First-principles data

| Compound | Space group | Method | Result |
|---|---|---|---|
| VWIr3 | P-1 | r²SCAN | N(E_F) with SOC 0.75 per eV per atom; atomization energy per atom with SOC 6.65 eV atom⁻¹ |
| Sr₂Pd₃CuSb₄ | P-4m2 | r²SCAN | N(E_F) with SOC 0.38 per eV per atom |
| Sr2RhIr3Si4 | P-4m2 | r²SCAN | N(E_F) with SOC 0.45 per eV per atom |
| CaIn3Sn2 | Cmmm | r²SCAN | N(E_F) with SOC 0.54 per eV per atom |
| SrMgIrZn₂ | P4/mmm | r²SCAN | N(E_F) with SOC 0.38 per eV per atom |
| Ce₃Pb₅Sn₂ | Cmmm | r²SCAN | N(E_F) with SOC 0.52 per eV per atom |
| Y₄AlTeSe₂ | P2/m | r2SCAN+rVV10 | N(E_F) with SOC 0.38 per eV per atom |
| FeIr₂Pt | C2/m | r²SCAN | N(E_F) with SOC 0.79 per eV per atom; atomization energy per atom with SOC 5.74 eV atom⁻¹ |
| Mg₈Au₂In₃ | Cmmm | r²SCAN | N(E_F) with SOC 0.36 per eV per atom |
| Mg₂Ag₉Sn | P4/mmm | r²SCAN | N(E_F) with SOC 0.24 per eV per atom |
| CaAu₁₀Al₂ | Fmmm | r²SCAN | N(E_F) with SOC 0.29 per eV per atom |
| NiSbSe4 | P2/m | r2SCAN+rVV10 | N(E_F) with SOC 0.32 per eV per atom |
| TiNb₁₄Sn | P4/mmm | r²SCAN | N(E_F) with SOC 1.18 per eV per atom |
| TaV₂W₃ | P4/mmm | r²SCAN | N(E_F) with SOC 0.83 per eV per atom; atomization energy per atom with SOC 6.65 eV atom⁻¹ |
| Ni₁₂GaSn₃ | P4/mmm | r²SCAN | N(E_F) with SOC 0.50 per eV per atom |
| ScNbSnC | P-3m1 | r²SCAN | N(E_F) with SOC 0.56 per eV per atom |
| GdYBiO2 | I4mm | r²SCAN | N(E_F) with SOC 0.13 per eV per atom |
| MnPt₅ | P4/mmm | r²SCAN | N(E_F) with SOC 1.09 per eV per atom; atomization energy per atom with SOC 5.09 eV atom⁻¹ |
| ordered Y₂Sn₀.₅Ge₀.₅Te | I-4m2 | r2SCAN+rVV10 | N(E_F) with SOC 0.13 per eV per atom |
| Hf₆NiIr₅ | Immm | r²SCAN | N(E_F) with SOC 0.56 per eV per atom; atomization energy per atom with SOC 6.94 eV atom⁻¹ |
| CaZrSb2 | R-3m | r2SCAN+rVV10 | N(E_F) with SOC 0.20 per eV per atom |
| Au₃GeSb | C2/m | r²SCAN | N(E_F) with SOC 0.31 per eV per atom |
| Ta₃Cu₂N | P4₁32 | r²SCAN | N(E_F) with SOC 0.63 per eV per atom; atomization energy per atom with SOC 6.34 eV atom⁻¹ |
| WFeIr₂ | Pmmm | r²SCAN | N(E_F) with SOC 0.61 per eV per atom; atomization energy per atom with SOC 6.47 eV atom⁻¹ |